Cd2Zn3S3Se2 (R3m, rhombohedral)
functional: PET-OMat-S (machine-learned potential)
arithmetic mean of the Voigt and Reuss shear moduli: 22.83 GPa
modulus of elasticity (Hill average): 60.22 GPa
C11: 83.75 GPa
C12: 40.84 GPa
C13: 35.39 GPa
C33: 109.4 GPa

CaHf2Ir2 (Fmmm)
functional: LDA
D(E) averaged from about 0.4 eV below to about 0.4 eV above EF: 0.608 states/eV per atom

LiAgGa2S4 (I-42m, tetragonal)
functional: PBEsol
conduction-band effective mass: 0.23 m0

NaMnCl3 (R-3, rhombohedral), ε_biax = -1.5% in the (11-20) plane
functional: r2SCAN
calculated VBM–CBM gap: 3.43 eV

SbNO (I2_12_12_1, orthorhombic)
functional: LDA
remark: doubtful: it relaxed to a cell whose proportions differ from the given one's by over 8%
average volume per atom: 19.0 Å³/atom

Mo2RhPt (Pmmm, orthorhombic)
functional: r2SCAN
formation energy per atom: -0.26 eV/atom

Cd2PtAg (P4/mmm, tetragonal)
functional: HSE06
calculated VBM–CBM gap: 0.00 eV

Sn2PbGeSe2Te2 (Pm, monoclinic)
functional: LDA
hole effective mass (harmonic mean over directions): 0.297 m0
arithmetic mean of the Voigt and Reuss shear moduli: 19.02 GPa
modulus of elasticity (Hill average): 48.13 GPa
max. Γ phonon freq. (computed cell): 188.2 cm-1
νH: 0.265

SrCaWMoO8 (I-4, tetragonal)
functional: PBEsol
C33: 113.5 GPa
C44: 30.94 GPa
νH: 0.307
aggregate compressional wave velocity VP: 4.705 km/s
polycrystalline shear wave velocity: 2.482 km/s
ΘD (elastic): 346.3 K

GeSH2 (Cm, monoclinic)
functional: rVV10
average volume per atom: 19.0 Å³/atom

In2Se2BrI (Cm, monoclinic)
functional: r2SCAN+D4
remark: doubtful
hole effective mass (harmonic mean over directions): 0.611 m0

HfNi2P2 (P-3m1)
functional: PBEsol
lowest Γ-point phonon frequency excluding acoustic modes (imaginary reported as negative): 143.6 cm-1
ab-plane electron-phonon resistivity at room temperature: 20.91 μΩ-cm
phonon-limited electrical resistivity ρc at room temperature: 19.00 μΩ-cm
λe-ph: 0.491
mean free path of electrons at room temperature: 4.559 nm

Ba2AuP (Fm-3m, cubic), (111) in-plane biaxial strain of +1.5%, no out-of-plane cell relaxation
functional: PBEsol
remark: without LO-TO splitting
top zone-centre optical mode: 143 cm-1

Sc2AgZn (P4/mmm)
functional: r2SCAN
average volume per atom: 19.2 Å³/atom

Cu3PSe4 (P-43m)
functional: PBEsol
remark: without LO-TO splitting
top zone-centre optical mode: 309 cm-1

KTaO3 (Pm-3m), -2.4% uniaxial strain along [001]
functional: MGGAC
calculated VBM–CBM gap: 2.73 eV
experiment: KTaO3 (Pm-3m): band gap 3.5 eV (n-type)

CaLaNb2O6 (R32, rhombohedral)
functional: WC
remark: doubtful: it includes the strain energy of another functional's geometry
formation energy per atom: -2.89 eV/atom

CuIn2AsS2 (I-4m2, tetragonal)
functional: PBEsol
formation energy per atom: -0.38 eV/atom

InAl3P3Bi (P3m1, trigonal)
functional: N12
D(E) averaged from about 0.2 eV below to about 0.2 eV above EF: 0.122 states/eV per atom

BaMgSe2 (P6_3/mmc, hexagonal)
functional: HSE06
calculated Eg^dir: 2.587 eV

Li2CdSnS4 (I-42m, tetragonal)
functional: PBEsol
formation energy per atom: -0.87 eV/atom

Cu2Rh3Al5 (P4/mmm, tetragonal)
functional: HSE06
calculated VBM–CBM gap: 0.00 eV

MgSrPdAg (R3m, rhombohedral)
functional: PBEsol
C13: 23.09 GPa
C33: 56.96 GPa
C44: 19.05 GPa
directionally averaged bare plasma frequency: 5.116 eV
in-plane Drude plasma frequency: 5.554 eV
ωp ∥ c: 4.101 eV

Mg2CdZn2O5 (I-4m2, tetragonal)
functional: MS-PBEl
conduction-band effective mass: 0.24 m0

Al2S2Se (Imm2, orthorhombic), at the lattice parameters of Ga2S2Se
functional: r2SCAN+D3(BJ)
calculated Eg^dir: 1.658 eV

Al3PBiSb (P3m1, trigonal)
functional: HSE06
C13: 30.83 GPa
C33: 123.8 GPa
C44: 29.33 GPa
νH: 0.261
aggregate compressional wave velocity VP: 4.810 km/s
polycrystalline shear wave velocity: 2.736 km/s

LaRuP (P4/nmm, tetragonal)
functional: r2SCAN
D(E) averaged from about 0.2 eV below to about 0.2 eV above EF: 0.276 states/eV per atom

ZrTaGa (P4/nmm, tetragonal)
functional: SevenNet-l3i5 (machine-learned potential)
formation energy per atom: -0.35 eV/atom

TlSbBr6 (C2/m)
functional: HSE06
calculated Eg^dir: 1.752 eV

LiAuH2 (R-3m, rhombohedral)
functional: optB88-vdW
lowest Γ-point phonon frequency excluding acoustic modes (imaginary reported as negative): 231.8 cm-1

LaAuS2 (C2/m)
functional: PBEsol
remark: without LO-TO splitting
top zone-centre optical mode: 378 cm-1

Al3InSi2O10 (Pnn2), on the lattice of Al3GaSi2O10
functional: PBEsol
static dielectric constant ε0: 8.5